crystal  symmetry  system  functional  result
perovskite KNiF₃  -  transition: Néel  PBE force theorem, mean field  mean-field Néel temperature by the force theorem 717 K
tetragonal Ti₄VAlTe₂  I4/mcm  -  DFT-r2SCAN  largest atomic moment 1.40 μB; magnetisation 0.00 T; size of the spin polarisation at Fermi level 0.0 %
orthorhombic KLiF₂  Pna2₁  -  DD-r2SCANH  excess of the least direct gap over the band gap by DD-r2SCANH 0.00 eV
cubic K₂AgSbCl₆  -  -  the RPA on formation and cohesion (on PBEsol's orbitals)  cohesive energy by the RPA 2.66 eV per atom; formation energy by the RPA -1.32 eV per atom